Crystal & Symmetry & Case & Theory & Remark & Isotropic ²⁹Si hyperfine coupling a [MHz] & Axial ²⁹Si hyperfine coupling b (A∥ = a + 2b) [MHz] \\
\hline
diamond cubic elemental silicon & - & pair made of a substitutional Zn atom and a substitutional As atom, charge 0, spin 1/2, about Cs symmetry, nucleus: Si with 1 Zn at 2.34 Å and 3 Si at 2.34 Å, 3.96 Å from the atom with the most spin & DD-PBE0 on HSE06 geometries & rough, as it's sensitive to the k-mesh; the isotropic part lacks core polarization & 8.35 & -1.21 \\
sinoite (disilicon dinitride oxide) & - & Sn atom occupying a Si lattice site, charge -1, spin 1/2, about C1 symmetry, nucleus: Si with 1 O at 1.62 Å and 3 N at 1.72 to 1.75 Å, 3.02 Å from the atom with the most spin & PBEsol on HSE06 geometries & this charge is never the stable one; the isotropic part lacks core polarization & 10.1 & -0.84 \\
3C-SiC & F-43m & O on C's site, 3C polytype, charge +1, spin 1/2, about Td symmetry, nucleus: Si with 3 C at 1.84 Å and 1 O at 2.02 Å, with the most spin, mean of 4 alike & HSE06 & the cell is far too small for this state; the isotropic part lacks core polarization & -9.06 & -5.25 \\
α-quartz silicon(IV) oxide & P3_221 & As atom occupying a Si lattice site, charge 0, spin 1/2, about C2 symmetry, nucleus: Si with 4 O at 1.61 to 1.63 Å, 3.13 Å from the atom with the most spin, mean of 2 alike & PBEsol on HSE06 geometries & this charge is never the stable one; the isotropic part lacks core polarization & -0.66 & 0.33 \\